Simulation summary

[HSE06] alpha-Al2O3 (space group R-3c, #167), Ge replacing Al paired with Si replacing Al, charge +1, spin 1/2, about C1 symmetry, nucleus: O with 3 Al at 1.85 to 2.00 Å and 1 Ge at 1.87 Å, 1.87 Å from the atom with the most spin (remark: this charge is never the stable one; the sign means little, as η is near 1): ¹⁷O NQCC = -3.00 MHz, asymmetry parameter η = 0.98